Computed values

DFT (r2SCAN) run on Ir4Ni5 (I4/mmm, #139), neutral Ni vacancy (next to 6 Ir and 6 Ni), supercell size: 27 atoms finished: density of states within about 0.4 eV of the Fermi level = 1.358 states/eV per atom
WC run on Sr2Pd5Au5 (Pmmm), Ba substituting for Sr (next to 6 Au and 12 Pd), 1 in 4 finished: density of states within about 0.4 eV of the Fermi level = 0.464 states/eV per atom
r²SCAN+D3(BJ)-ATM run on Nb2S7SeW2 (P1, #1) finished: density of states within about 0.4 eV of the Fermi level = 0.457 states/eV per atom
DFT (PBEsol) run on CuIn2Pd5 (Pbam, #55) finished: density of states within about 0.4 eV of the Fermi level = 0.434 states/eV per atom